compound & space group & method & hole effective mass in the ab plane [m0] & m*$_h$,∥c [m0] \\
\hline
CaMg30NiO32 & P4/mmm & r2SCAN+U & 6.1 & 46 \\